Computed values

## trigonal Al1 Au2 Mg1 Zn1 (space group P3m1), (11-20) facet, 4.4 Å thick layer
r2SCAN meta-GGA results
work function: 4.13 eV

## Mg8 Si1 Sn3, (111) thin film, thickness ~12 Å, Cd replacing the outermost Mg atoms
HLE16 results
work function: 4.39 eV

## monoclinic Pt2 S2 Se4 Ta1 (space group Cm), two-dimensional (2D) nanosheet, 1 monolayer
v2-sregTM results
remark: doubtful
work function: 4.82 eV

## tetragonal Ag3 Al3 Cu1 (space group I4mm), (110) facet, 10.5 Å thick layer
DFT (PBEsol) results
remark: doubtful: the k-mesh, or the interpolation on it, may be too coarse
work function: 4.47 eV

## rhombohedral Bi3 S4 (space group R-3m), two-dimensional (2D) nanosheet, thickness of 2 layers
HSE06+D3(BJ) results
remark: doubtful
work function: 4.81 eV

## hexagonal Au1 Ga3 Ge2 La3 (space group P-62m), (10-10) facet, 6.3 Å thick layer
DFT (PBEsol) results
work function: 2.66 eV

## tetragonal Ca1 Zn5 Zr4 (space group P4/mmm), (110) facet, 9.5 Å thick layer
HSE06 hybrid DFT results
work function: 3.86 eV

## tetragonal Al1 Au4 Y5 (space group P4/mmm), (110) facet, 10.1 Å thick layer
DFT (PBEsol) results
work function: 3.42 eV

## Co4PdAl5 (space group P4/mmm), (101) surface, 8.3 Å film
BEEF-vdW results
work function: 4.29 eV

## hexagonal Ca1 Cu1 In1 (space group P-62m), (10-10) facet, 6.4 Å thick layer
HSE06 hybrid DFT results
work function: 2.74 eV

## tetragonal La1 Mg8 (space group I4/mmm), (110) facet, 20.3 Å thick layer
mBEEF results
work function: 3.48 eV

## Al2 Ba3 Ge1 Si1, (100) thin film, ~11 Å thick, indexed on the ordered crystal's axes, outermost Al replaced by Cd
DFT (PBEsol) results
work function: 3.00 eV

## monoclinic Mg1 P1 Pd3 (space group P21/m), (010) facet, 7.8 Å thick layer
DFT (PBEsol) results
work function: 4.54 eV

## CrGe (space group P6/mmm), (10-10) surface, 14.3 Å film
r2SCAN meta-GGA results
work function: 4.44 eV

## tetragonal Cu1 Ge1 Ti1 (space group I4/mmm), (100) facet, 10.8 Å thick layer
DFT-LDA results
work function: 4.51 eV

## La2Ni3Si2 (space group C2/m), (100) surface, 9.5 Å film
HSE06 hybrid DFT results
work function: 2.35 eV

## tetragonal Au1 Co1 Sn4 (space group P4/mmm), (101) facet, 11.1 Å thick layer
DFT (PBEsol) results
work function: 4.25 eV

## Ag2HfCl6, Pb substituting for Ag in a sheet, 1 in 8
DFT (PBEsol) results
work function: 3.96 eV

## rhombohedral Cu1 Ni1 Sr2 (space group R3m), (11-20) facet, 6.2 Å thick layer
BEEF-vdW results
work function: 3.13 eV

## tetragonal In1 N1 Sr1 (space group P4/nmm), (100) facet, 9.6 Å thick layer
rMS-RPBEl results
work function: 2.77 eV

## AgSn4Sb5 (space group I4/mmm), (110) surface, 12.0 Å film
HSE06 hybrid DFT results
work function: 4.59 eV

## Ni2 P2 Ta1, (11-20) thin film, ~15 Å thick, indexed on the ordered crystal's axes, outermost Ni replaced by Ru
HSE06 hybrid DFT results
work function: 4.66 eV

## RhMn3Te8, sheet
HISS results
remark: doubtful: this k-mesh is coarse for a metal
work function: 5.00 eV

## hexagonal B4 Ca1 Nb1 (space group P6/mmm), (11-20) facet, 9.3 Å thick layer
r2SCAN+D3(BJ) results
work function: 3.53 eV